First-principles data

Formula, Symmetry, Functional, Remark, Mixing energy relative to V and Nb in the Im-3m structure [meV per atom]
NbV, Pm-3m, AM05, doubtful: it includes the strain energy of another functional's geometry, 59.54